Simulation summary

monoclinic RbVBr6 (C2/m) by DFT (PBEsol) => frequency of the lowest Γ-point optical mode (negative values denote imaginary frequencies) 24.76 cm⁻¹
trigonal SnTe2 (tin ditelluride) (P-3m1) by HSE06 hybrid DFT => calculated energy gap 0.00 eV
tetragonal TiNiSb (P4/nmm) by HSE06 hybrid DFT => frequency of the lowest Γ-point optical mode (negative values denote imaginary frequencies) 64.21 cm⁻¹
rhombohedral VTe2 (vanadium ditelluride) (R3m) by rVV10 => N(E) within ~0.2 eV of E_F 0.421 states/eV per atom, average band velocity magnitude at E_F 1.925 10⁵ m/s, electron spin polarization in an energy window around E_F -47.08 %, maximum local spin moment 0.999 μ_B
Y2SSe2 (Immm), -3% biaxial strain in the (100) plane by WC => strain energy per atom 21.91 meV per atom, average in-plane stress (tensile positive) -4.484 GPa
monoclinic Cd2MgBeS2Se2 (Pm) by r2SCAN meta-GGA => calculated energy gap 2.30 eV
orthorhombic LaPtSb (Cmcm) by HSE06 hybrid DFT => calculated energy gap 0.00 eV
trigonal SnCd5Se5Te (P3m1) by OFR2 => N(E) within ~0.4 eV of E_F 0.149 states/eV per atom
LiCaScF6 (P3) by DFT-LDA => calculated energy gap 6.68 eV
tetragonal silicon disulfide (I-42d), +2.25% uniaxial strain along [110], other dimensions held by PET-OMat-S (machine-learned potential) => strain energy per atom 1.369 meV per atom, stress along the uniaxial loading direction (positive for tension) 0.815 GPa
Ta2MoN3 (R32), +2% uniaxial strain along [0001], other dimensions held by PET-MAD-S 1.6 (machine-learned potential) => frequency of the lowest Γ-point optical mode (negative values denote imaginary frequencies) 174.0 cm⁻¹
tetragonal Ga2AlP3 (I-4m2) by GW (G0W0 from r2SCAN) => calculated direct band gap 2.608 eV
B2 MnZn (Pm-3m) by HISS => calculated energy gap 0.00 eV
orthorhombic Ba4Zn3CdSn4 (Imm2) by HISS => volume 32.4 A^3/atom
monoclinic As2Se3 (arsenic triselenide) (C2/m) by MACE-MPA-0+D3(BJ) (machine-learned potential) (remark: without LO-TO splitting) => highest optical phonon frequency at Γ 241 cm⁻¹
tetragonal K2TeBr4I2 (I4/m) by PET-MAD-S 1.6 (machine-learned potential) => frequency of the lowest Γ-point optical mode (negative values denote imaginary frequencies) 14.93 cm⁻¹